[DFT (PBEsol)] a single Ir adatom at an A step (with a square microfacet), with Ni in every second site of its edge, of Ir(111) (remark: the same calculation in r2SCAN+rVV10 missed its lab check on metal adatoms; the adatom is metastable, as it's lower once it enters or rearranges the surface; the added element's arrangement is assumed): E_ad at the lower side of the step edge (isolated-atom reference, negative = stable) = -7.608 eV
[r2SCAN+rVV10] Cu adatom at a close-packed Ta(110) step (remark: this method missed its lab check on metal adatoms; the program warned about an electronic state; the slab's magnetism may be an artefact): E_ad at the lower side of the step edge (isolated-atom reference, negative = stable) = -4.480 eV